r2SCAN meta-GGA predicts that HfAgZn14 (space group Amm2) has a field gradient Vzz (Hf) of 4.90 ×10²¹ V/m², a field gradient's asymmetry (Hf) of 0.06, a quadrupole coupling size (Hf) of 400 MHz, a highest NQR line (Hf) of 85.6 MHz, a field gradient Vzz (Ag) of -6.74 ×10²¹ V/m² and a field gradient's asymmetry (Ag) of 0.01.

r2SCAN meta-GGA predicts that Ga2Au9La3 (space group Immm) has a colour CIELAB (L*) of 81, a colour CIELAB (a*) of 2, a colour CIELAB (b*) of 8 and a colour CIELAB (C*) of 8.

r2SCAN meta-GGA gives ZrNi6Si4 (space group P-6m2) a nearest neighbours (Ni–Si) of 2.24 Å and a nearest neighbours (Zr–Si) of 2.83 Å.

r2SCAN+rVV10 gives ordered Rb1.5Li1.5As (space group R-3m) a volume of 30 Å³ per atom.

r2SCAN+rVV10 gives Rh5CsTe8 (space group C2/m) a formation energy of -0.5 eV per atom.

r2SCAN+rVV10 gives C12H18MoN4O4 (space group Cc) a distance to the next valence band of 0.00 eV.

r2SCAN+U gives YBi3Cr4O12 (space group Pm) a nearest neighbours (Cr–O) of 1.98 Å, a nearest neighbours (Bi–O) of 2.27 Å and a nearest neighbours (Y–O) of 2.27 Å.

r2SCAN meta-GGA predicts that NbAlSr4O8 (space group P2_1/c) has a quadrupole coupling size (Nb) of 18.8 MHz and a highest NQR line (Nb) of 3.09 MHz.

r2SCAN meta-GGA gives ScMoGa (space group Imma) a plasma frequency of 4.02 eV, a rms Fermi velocity of 4.11 ×10⁵ m/s, a resistivity times mean free path of 13.5 ×10⁻¹⁶ Ω m², a lowest plasma frequency of 3.06 eV, a highest plasma frequency of 5.12 eV and a resistivity times mean free path along best axis of 9.14 ×10⁻¹⁶ Ω m².

r2SCAN meta-GGA predicts that V2MnTe4 (space group C2/m) has a nearest neighbours (V–Te) of 2.70 Å and a nearest neighbours (Mn–Te) of 2.80 Å.

r2SCAN meta-GGA gives Ir5Fe2Mn (space group Pbam) a mean Bader charge (Mn) of 0.89 e, a mean Bader charge (Fe) of 0.81 e and a mean Bader charge (Ir) of -0.50 e.

r2SCAN meta-GGA gives Ta5Ru6Pt (space group Immm) a bulk modulus of 276 GPa.